Simulation summary

At the optB86b-vdW on r²SCAN geometries level, Au solute in tetragonal titanium trialuminide in I4/mmm (rich limits set by the pure elements or spontaneous vacancies, ignoring other compounds) (remark: the same calculation in r2SCAN missed its lab check; this route is in doubt) shows an equilibrium activation energy for diffusion by the Al vacancy mechanism, relative to its most stable site (Ti-rich limit) of 2.79 eV and an equilibrium activation energy for diffusion by the Al vacancy mechanism, relative to its most stable site (Al-rich limit) of 3.52 eV. At the r²SCAN level, Ag solute in tetragonal copper dialuminide in I4/mcm (rich limits set by the pure elements or spontaneous vacancies, ignoring other compounds) (remark: this method missed its lab check) shows an equilibrium activation energy for diffusion by the Al vacancy mechanism, relative to its most stable site (Cu-rich limit) of 1.59 eV and an equilibrium activation energy for diffusion by the Al vacancy mechanism, relative to its most stable site (Al-rich limit) of 1.96 eV. According to RPBE on r²SCAN geometries, dissolved Mn in Al3Sc in Pm-3m (rich limits set by the pure elements or spontaneous vacancies, ignoring other compounds) (remark: the same calculation in r2SCAN missed its lab check) has an equilibrium activation energy for diffusion by the Al vacancy mechanism, relative to its most stable site (Al-rich limit) of 2.92 eV and an equilibrium activation energy for diffusion by the Al vacancy mechanism, relative to its most stable site (Sc-rich limit) of 1.94 eV. According to RPBE on r²SCAN geometries, Mn solute in cubic nickel monoaluminide in Pm-3m (rich limits set by the pure elements or spontaneous vacancies, ignoring other compounds) (remark: the same calculation in r2SCAN missed its lab check) has an equilibrium activation energy for diffusion by the Al vacancy mechanism, relative to its most stable site (Ni-rich limit) of 2.69 eV and an equilibrium activation energy for diffusion by the Al vacancy mechanism, relative to its most stable site (Al-rich limit) of 4.35 eV.